{"compound": "Al2NP", "space_group": "P3m1", "system": "-1% biaxial strain in the (0001) plane", "method": "r2SCAN", "lowest optical phonon at the zone centre (negative if imaginary) [cm⁻¹]": 160.1}
{"compound": "MgZn3O4", "space_group": "P3m1", "system": "+2.4% biaxial strain in the (0001) plane, other dimensions held", "method": "PBE", "lowest optical phonon at the zone centre (negative if imaginary) [cm⁻¹]": 76.84}
{"compound": "SSeW", "system": "sheet", "method": "WC", "lowest optical phonon at the zone centre (negative if imaginary) [cm⁻¹]": 195.4}
{"compound": "PtS2 (platinum disulfide)", "space_group": "P-3m1", "method": "PBE+D3(BJ)", "lowest optical phonon at the zone centre (negative if imaginary) [cm⁻¹]": 293.6}